DFT results

When Tl2SnS3 (C2/m) is calculated with r²SCAN+rVV10, the C46 is 0.4 GPa.

We ran DFT (r2SCAN) on AcC2 (I4/mmm) and found that its Ac 6d partial density of states at the Fermi level per eV per Ac atom is 0.51, its Ac 5f partial density of states at the Fermi level per eV per Ac atom is 0.11 and its C 2p partial density of states at the Fermi level per eV per C atom is 0.16.

When Ce(OH)2Cl (P21/m) is calculated with r²SCAN+U, the local magnetic moment on Ce is 0.95 μB.

We ran r²SCAN+rVV10 on InSb3Se6 (P21/m) and found that its shear modulus is 16.8 GPa, its modulus of elasticity in tension is 41.8 GPa, its Poisson ratio (ν) is 0.24, its density ρ is 5.75 g/cm3, its bulk modulus under hydrostatic loading is 25.3 GPa and its universal anisotropic index is 1.1.

When LaRuRh2B (P4/mmm) is calculated with DFT (r2SCAN), the ħω_p is 4.36 eV, the rms electron group velocity at EF is 4.04 ×10⁵ m/s, the ρλ is 11.4 ×10⁻¹⁶ Ω m², the ωp,min is 4.08 eV, the ωp,max is 4.86 eV and the ρλ product along the best axis is 9.18 ×10⁻¹⁶ Ω m².

We ran r²SCAN + SOC on GeF2 (Pnma) and found that its r2SCAN+SOC band gap is 4.50 eV.

When SrAg2Zn9 (R-3m) is calculated with DFT (r2SCAN), the maximum ρλ over the transport axes is 28.8 ×10⁻¹⁶ Ω m².

When LaY3Pd4 (Pm) is calculated with DFT (r2SCAN), the volume per atom is 23.0 Å³ per atom.

We ran DFT (r2SCAN) on ZrPS (P4/nmm) and found that its maximum ρλ over the transport axes is 76.5 ×10⁻¹⁶ Ω m².

When TlSrFe2Br8 (P1) is calculated with r²SCAN+U+rVV10, the electron density-of-states effective mass is 14 mₑ, the conduction band effective density of states Nc at 300 K is 1.3e+21 cm^-3, the energy separation to the next conduction band of the same spin is 0.01 eV, the separation between Ec↑ and Ec↓ is 1.94 eV, the mh* is 13 mₑ and the density-of-states mass md* for holes is 9.1 mₑ.

We ran r²SCAN+U on SrCoPuO5 (C2/c) and found that its saturation magnetization is 0.48 T.

When Sr12Zn5In (Immm) is calculated with DFT (r2SCAN), the mean Bader atomic volume of strontium is 30.3 Å³, the mean Bader atomic volume of zinc is 50.1 Å³ and the mean Bader atomic volume of indium is 77.4 Å³.

When Cs2Li3GaSe4 (Ibam) is calculated with r²SCAN+rVV10, the electron effective mass along the c axis is 0.41 mₑ, the electron effective mass me* along the b direction is 0.47 mₑ and the effective mass of electrons along the crystallographic a axis is 0.60 mₑ.

We ran DFT (r2SCAN) on CaPbMgO4 (Imma) and found that its enthalpy of formation is -2.19 eV atom⁻¹.

When ZnCoF6 (R-3) is calculated with r²SCAN+U shifted to the HSE06 gap, the static index of refraction (electronic only) is 1.84, the clamped-ion dielectric permittivity ε(∞) is 3.40, the refractive index at a wavelength of 589 nm is 1.92, the long-wavelength birefringence is 0.021, the Δn at 589 nm is 0.028 and the Abbe no. is 13.

We ran DFT (r2SCAN) on Hf2FeP (P21/m) and found that its C46 is 15.6 GPa.